First-principles data

At the HSE06 hybrid DFT level, a neutral Cu-on-As antisite in Cu2AsO4 in I41/amd (28-atom cell, from the pure elements) (remark: doubtful: it includes the strain energy of another functional's geometry) shows a ΔE$_{f}$ of 0.81 eV.
At the HSE06 hybrid DFT level, Zr$_{4}$CN (110) in I4$_{1}$md (film thickness 10.8 Å) shows a calculated band gap of 0.00 eV.
According to DFT (PBEsol), a neutral zinc vacancy ($\mathrm{V_{Zn}}$) in Al$_{3}$ZnBa in I4mm (45-atom simulation cell, with respect to the elemental phases) has a ΔE$_{f}$ of 1.49 eV.
According to DFT (PBEsol), Pt$_{8}$Co (100) in I4/mmm (film thickness 12.4 Å) has a density of states within about 0.2 eV of the Fermi energy of 1.500 states/eV per atom, a spin polarisation of the electronic states near the Fermi level of -25.92 % and a largest local magnetic moment (spin contribution) of 2.143 μ_B.